Simulation summary

According to r2SCAN+rVV10, Co3Ga(100) [#139] (film thickness 7.2 Å) has a vacuum work function of 4.45 eV. According to DFT (PBEsol), Ba2RhNi2(11-20) [#166] (film thickness 8.5 Å) has a vacuum work function of 2.56 eV. At the HSE06+D3(BJ) level, a two-dimensional structure of VSn2Se6 [#148] (2 layers thick) (remark: not the ground state; doubtful) shows a vacuum work function of 5.81 eV. At the mBEEF level, a thin (110)-oriented layer of HfPt2Au (~12 Å thick) shows a vacuum work function of 4.97 eV.